First-principles data

At the DFT-HSE06 level, Sc4RuNi2Zn in R-3m shows a V/N of 17 Å^3/atom.